Formula & Space group & System & Method & Remark & Result \\
\hline
Mg7In2 & P-31m & (11-20) surface, 11.0 Å film & hybrid DFT (HSE06) & doubtful & density of states within about 0.2 eV of the Fermi level 0.315 states/eV per atom \\
Fe₂CoPtB₂(110) slab & Fmm2 & 3.7 Å film & DFT (PBEsol) & - & density of states within about 0.2 eV of the Fermi level 0.816 states/eV per atom; spin polarisation near the Fermi level -46.22 %; largest spin moment on one atom 2.623 μB \\
Co₃Si(311) slab & Pm3̄m & 10.4 Å film & DFT (r2SCAN) & doubtful: the cells may differ in a second way, such as a distortion that only some of them made, so their differences needn't come from the stated change & density of states within about 0.2 eV of the Fermi level 0.653 states/eV per atom; spin polarisation near the Fermi level -42.44 % \\
IrAuSn₄ & - & (101) thin film, about 11 Å thick ({111} on the underlying cubic axes) & DFT-LDA & - & density of states within about 0.2 eV of the Fermi level 0.421 states/eV per atom \\
Ge₂Te₃(112̄0) slab & R3̄m & 10.1 Å film & DFT-LDA & - & density of states within about 0.2 eV of the Fermi level 0.447 states/eV per atom \\
ScMnSi & - & (100) thin film, about 8 Å thick (on the ordered crystal's own axes) & DFT (r2SCAN) & - & density of states within about 0.2 eV of the Fermi level 0.590 states/eV per atom; spin polarisation near the Fermi level -11.79 %; largest spin moment on one atom 3.643 μB \\
LaNiAs2 & P4/nmm & (100) surface, 4.0 Å film & DFT (r2SCAN) & - & density of states within about 0.2 eV of the Fermi level 0.471 states/eV per atom \\
Hf₂Mo₂C₃(110) slab & C2/m & 9.0 Å film & hybrid DFT (HSE06) & - & density of states within about 0.2 eV of the Fermi level 0.274 states/eV per atom \\
Hf6InN & R-3 & (11-20) surface, 4.2 Å film & DFT (r2SCAN) & - & density of states within about 0.2 eV of the Fermi level 0.946 states/eV per atom \\
RuPdP(110) slab & F4̄3m & 9.8 Å film & optB88-vdW & - & density of states within about 0.2 eV of the Fermi level 0.604 states/eV per atom \\
CaNiCN & P4/nmm & (100) surface, 6.8 Å film & r2SCAN+rVV10 & doubtful: the average over energy may be far from the value at the Fermi level itself, and can even change the other way & density of states within about 0.2 eV of the Fermi level 0.412 states/eV per atom \\
CrRh & P4/mmm & (110) surface, 5.5 Å film & HISS & - & density of states within about 0.2 eV of the Fermi level 0.434 states/eV per atom; spin polarisation near the Fermi level 57.33 %; largest spin moment on one atom 3.952 μB \\
Ti₃Ir & Fm3̄m & - & r2SCAN+SOC & - & density of states within about 0.2 eV of the Fermi level 1.482 states/eV per atom; mean Fermi velocity 3.011 10⁵ m/s \\
Co₂PtNi(100) slab & I4/mmm & 3.6 Å film & WC & doubtful & density of states within about 0.2 eV of the Fermi level 1.449 states/eV per atom \\
IrNi & I41/amd & (001) surface, 11.2 Å film & MS-B86bl & - & density of states within about 0.2 eV of the Fermi level 1.325 states/eV per atom \\
MgHf₂Ir₃ & P4/mmm & - & mBEEF & doubtful & density of states within about 0.2 eV of the Fermi level 0.420 states/eV per atom \\